Simulation summary

When the reaction MoF6 → MoF5* + F* at a full inhibitor layer of pyridine (bound by pyridine → C5H4N* + ½ H2; 4.7 per nm²), less one molecule per cell, on bare W(110) surface (1.48 nm² of surface per supercell) is calculated with optB88-vdW//r²SCAN+rVV10 (remark: not checked against measurements; from a constrained structure, not a true saddle; the inhibitors move aside, over an unknown barrier; the top may be a constrained point on the way into the layer), the transition-state energy (relative to the separated reactants) is -2.01 eV and the shift of the transition-state energy by the inhibitor (inhibited less uninhibited surface, each at its best site) is 0.70 eV.
When the reaction Mo(PhEt)2 → Mo(PhEt)* + PhEt* (Mo(PhEt)2 = bis(ethylbenzene)molybdenum) at a full inhibitor layer of butanethiol (bound by BuSH → C4H9S* + ½ H2; 5.9 per nm²), less one molecule per cell, on bare Mo(110) surface (1.54 nm² of surface per supercell) is calculated with rev-vdW-DF2//r²SCAN+rVV10 (remark: not checked against measurements; a structure isn't fully relaxed; from a constrained structure, not a true saddle; the inhibitors move aside, over an unknown barrier), the transition-state energy (relative to the separated reactants) is 8.17 eV and the shift of the transition-state energy by the inhibitor (inhibited less uninhibited surface, each at its best site) is 11.07 eV.